Fe2Sb2O7 in Fd-3m by r2SCAN+U => theoretical min. direct gap 0.88 eV
orthorhombic RbLaF4 in Pnma, orthorhombic by r2SCAN => theoretical density 4.95 g cm⁻³, E_hull (compound itself excluded from the hull) -27 meV atom⁻¹, cohesion energy 5.37 eV/atom
Zr2BrCl3 in Pnma by HSEsol => E_f -1.80 eV/atom
monoclinic lithium nickel dioxide in C2/c, monoclinic by r2SCAN => spin polarisation of the current along its most favourable direction 0.0 %, max. AM spin splitting 0.00 eV, average altermagnetic (AM) splitting of opposite-spin bands 0.000 eV, energy gain of the most stable altermagnetic configuration over the lowest non-altermagnetic one -3.3 meV per magnetic atom
cubic MgMo2O4 in Fd-3m, cubic by r2SCAN+U => theoretical density 5.49 g cm⁻³, E_hull (compound itself excluded from the hull) -4 meV atom⁻¹
Rb2NbVCl6 in P-3m1 by r2SCAN+U+rVV10 => theoretical density 3.42 g cm⁻³, E_hull (compound itself excluded from the hull) 73 meV atom⁻¹
Li2SiS3 in P42/mnm by r2SCAN => average volume per atom 20.4 Å3/atom
Cs3NbF8 in I-42m by r2SCAN => theoretical density 4.61 g cm⁻³, E_hull (compound itself excluded from the hull) 27 meV atom⁻¹, cohesion energy 4.56 eV/atom
monoclinic Rb6Fe2Ge5As7 in Cm, monoclinic by r2SCAN => E_f -0.34 eV/atom
rhombohedral InSbTe2 in R-3m, rhombohedral by HSE06 => theoretical Eg 0.00 eV
monoclinic BeV2O6 in C2, monoclinic by HSE06 => theoretical min. direct gap 4.05 eV
La2ScAl3 in P63/mmc by r2SCAN => theoretical density 4.57 g cm⁻³, E_hull (compound itself excluded from the hull) 4 meV atom⁻¹, cohesion energy 4.24 eV/atom, total DOS at the Fermi energy 0.57 per eV per atom
orthorhombic NbPd2 in Immm, orthorhombic by the RPA on formation and cohesion (on PBEsol's orbitals) => RPA energy of formation ΔEf -0.48 eV/atom
monoclinic Na2LiTaO4 in C2/c, monoclinic by PBE => average volume per atom 11.4 Å3/atom
rhombohedral LaFe12B6 in R-3m, rhombohedral by r2SCAN => average volume per atom 10.7 Å3/atom
tetragonal BaAu2Se2 in I41/amd, tetragonal by PBE => theoretical density 7.46 g cm⁻³, E_hull (compound itself excluded from the hull) -16 meV atom⁻¹, cohesion energy 3.54 eV/atom
tetragonal Rh2Au6Ga3 in I4/mmm, tetragonal by r2SCAN => theoretical density 15.15 g cm⁻³, E_hull (compound itself excluded from the hull) 45 meV atom⁻¹, cohesion energy 3.89 eV/atom, total DOS at the Fermi energy 0.32 per eV per atom
rhombohedral AlSbO3 in R-3, rhombohedral by rev-vdW-DF2 => average volume per atom 14.3 Å3/atom
orthorhombic Li4BeO3 in Cccm, orthorhombic by r2SCAN => average volume per atom 8.0 Å3/atom
TlAuS2 in P4/mbm by r2SCAN+rVV10 => net spin moment 0.00 μB/atom
A15 Mo3Sn in Pm-3n by r2SCAN => bulk modulus K 230 GPa
orthorhombic SrMn2O4 in Ama2, orthorhombic by r2SCAN+U+rVV10 => maximum local magnetic moment 3.29 μB, volume magnetization μ0M 0.00 T, energetic preference for ferromagnetism over the lowest-lying alternative ordering -19 meV per magnetic atom
RbFeTe2 in I-4m2 by r2SCAN linear response => spin-wave bandwidth (linear response) 130 meV, paramagnetic Curie temperature θp from linear-response theory -1089 K, spin-wave speed c from linear-response exchange parameters 59.0 km s⁻¹
CaPt in Pm-3m by r2SCAN => net spin moment 0.00 μB/atom
KNiCoSe2 in I-4m2 by r2SCAN => average volume per atom 20.8 Å3/atom
tetragonal WCoSi in P4122, tetragonal by r2SCAN => net spin moment 0.31 μB/atom
cubic perovskite rubidium tin triiodide by r2SCAN => theoretical density 4.07 g cm⁻³, E_hull (compound itself excluded from the hull) 48 meV atom⁻¹, cohesion energy 2.54 eV/atom
monoclinic WBr2Cl2 in P2/c, monoclinic by r2SCAN => maximum local magnetic moment 1.10 μB, volume magnetization μ0M 0.16 T, energetic preference for ferromagnetism over the lowest-lying alternative ordering 2 meV per magnetic atom
trigonal TiNbVMoC4 in P3m1, trigonal by r2SCAN => E_f -0.54 eV/atom
cubic Rb2GaAlF6 in Fm-3m, cubic by r2SCAN => average volume per atom 16.1 Å3/atom
orthorhombic NiTa4Te4 in Ibam, orthorhombic by r2SCAN+rVV10 (remark: the magnetic order is undecided) => maximum local magnetic moment 0.24 μB, volume magnetization μ0M 0.00 T, absolute DOS spin polarization at EF 0.0 %, energetic preference for ferromagnetism over the lowest-lying alternative ordering -1 meV per magnetic atom
triclinic Ca4Zr3TiO12 in P-1, triclinic by HSE06 => average volume per atom 12.4 Å3/atom